First-principles data

We ran r2SCAN+DMFT at 600 K with a fixed double counting, paramagnetic, with an assumed rate for phonons on Fe3Ni13 in Im-3m and found that its DMFT-calculated specific electrical resistance at 600 K is 69 uOhm cm.
When ZrTiAs in I4/mmm, #139 is calculated with r2SCAN, the magnetic moment is 0.00 μB/atom.
When KGeIO6 in P312 is calculated with HSE06 (remark: without LO-TO splitting), the highest optical phonon frequency at Γ is 740 cm^-1.
When Li2PdGe in F-43m, #216 is calculated with r2SCAN+rVV10, the bulk modulus K is 85 GPa.
When CeGaSbO6 in P312, #149 is calculated with r2SCAN, the magnetic moment is 0.00 μB/atom.
We ran G0W0 from r2SCAN, with spin-orbit coupling where it matters, averaged at 300 K, over all directions on Ga2SiS in I-42d, #122 (start: r²SCAN, carriers: holes) and found that its ⟨m_h*⟩ (G₀W₀) is 0.81 m0.
We ran HSE06 with spin-orbit coupling on HfTe5 in Cmcm, #63 and found that its E_inv (HSE06, negative for inverted bands) is -0.53 eV, its bandgap calculated using HSE06 with SOC is 0.00 eV and its topologically nontrivial band gap calculated with HSE06 is 0.00 eV.
We ran AMSET without the carriers' screening of phonons (r2SCAN's bands fitted to HSE06's, with spin-orbit coupling) on As2Se3 in Pnma, #62 and found that its Seebeck coefficient calculated with AMSET at 600 K and an electron concentration of 10¹⁹ cm⁻³ is -366 μV K⁻¹ and its Fröhlich scattering rate for electrons in the pristine material at 600 K is 149.1 per ps.